| Formula | Case | Functional | Remark | Result |
|---|---|---|---|---|
| reaction Ni(tmeda)Cl* + Al(CH3)2Cl2* → Ni(tmeda)(CH3)Cl* + Al(CH3)Cl2* on Al-terminated NiAl(100) | tmeda: tetramethylethylenediamine | rev-vdW-DF2 | - | d(Al–C) at the transition state for the bond being cleaved 2.53 Å; Ni-C bond length in the transition state (forming bond) 2.54 Å; abs(ν_imag) at the TS, rigid slab 129 1/cm; Bader charge on the adsorbate in the transition state (net) -2.80 e; ZPE correction to the forward barrier -0.03 eV |
| reaction Al(CH3)3* → Al(CH3)2* + CH3* on Al-terminated γ-TiAl(110) precovered with 17.5 F per nm² | 1.37 nm² surface supercell | rev-vdW-DF2 | the layer has a lower arrangement that the search missed; the barrier may be too high, as the path starts above the reactants' lowest state; the surface itself rearranges; the search may have missed a lower arrangement of the layer; may include a further rebuilding of the surface | d(Al–C) at the transition state for the bond being cleaved 3.57 Å; abs(ν_imag) at the TS, rigid slab 42 1/cm; Bader charge on the adsorbate in the transition state (net) 0.24 e; ZPE correction to the forward barrier 0.03 eV |